compound & space group & functional & result \\
\hline
Mg$_{3}$NF$_{3}$ & Pm$\bar{3}$m, No. 221 & derived from HSE06, and from the study of self-trapping (r2SCAN, with the carrier's self-interaction removed), with any spin-orbit correction & theoretical band gap, with any spin-orbit shift, less the depth of the self-trapped hole's level 2.74 eV \\
wurtzite mercury selenide & P6$_{3}$mc, No. 186 & HSE06+D3 & magnetic moment 0.00 μB per atom \\
Pt$_{5}$B$_{2}$ & C2/c, No. 15 & r2SCAN+rVV10 & bulk modulus 251 GPa \\
AlTi7F24 & P-1 & r2SCAN+U & magnetic moment 0.22 μB per atom \\